DFT results

r2SCAN meta-GGA gives Ca5InSn4 (P4/mmm) a 400–700 nm absorption cross section per volume of a sphere in water in the small-particle limit of 26 μm²/μm³ and a 700–1350 nm absorption cross section per volume of a sphere in water in the small-particle limit of 4.0 μm²/μm³. r2SCAN meta-GGA gives CaMg3Ag (Cmmm) a 400–700 nm absorption cross section per volume of a sphere in water in the small-particle limit of 20 μm²/μm³ and a 700–1350 nm absorption cross section per volume of a sphere in water in the small-particle limit of 3.2 μm²/μm³. r2SCAN meta-GGA gives SrMgCu (C2/m) a 400–700 nm absorption cross section per volume of a sphere in water in the small-particle limit of 34 μm²/μm³ and a 700–1350 nm absorption cross section per volume of a sphere in water in the small-particle limit of 5.4 μm²/μm³. r2SCAN meta-GGA predicts that Gd2Co7 (R-3m) has a 400–700 nm absorption cross section per volume of a sphere in water in the small-particle limit of 13 μm²/μm³ and a 700–1350 nm absorption cross section per volume of a sphere in water in the small-particle limit of 4.3 μm²/μm³.